Calculated properties

| Formula | Symmetry | Case | Theory | Volume [Å³/atom] |
|---|---|---|---|---|
| monoclinic In2SSe2 | Cc | - | r²SCAN | 29.2 |
| monoclinic Zr4Bi3AsSe4 | Cm | - | PBEsol | 23.0 |
| SO2Cl2 | Fdd2 | at 6 GPa | HSE06+D3 | 16.8 |
| rhombohedral lithium magnesium zinc hydride Li2MgZnH6 | R3 | at p = 6 GPa | PBEsol+D3 | 7.7 |